According to transition-state theory on rev-vdW-DF2//r²SCAN+rVV10 (no better than guessing on published processes), the initial uptake of bis(tert-butylimido)bis(dimethylamido)molybdenum after the inhibitor acetylacetone (enol) (100 Pa; a layer with a one-molecule gap in each cell wherever it stays) on bare Mo(110) versus amorphous SiO2 with 4.1 OH per nm² (precursor at 10 Pa) (remark: this method missed its lab check on sticking probabilities; first steps on ideal surfaces, not a film's selectivity; one patch of a glass that a learned potential made; the slab has a lower form; this approach missed its lab check on selectivity; uptake on Mo(110) may be too low; uptake on SiO2 may be too high) has a log10 uptake rate on Mo(110) minus log10 uptake rate on SiO2 at 150 °C of -23.4 and a log10 uptake rate on Mo(110) minus log10 uptake rate on SiO2 at 250 °C of -21.4.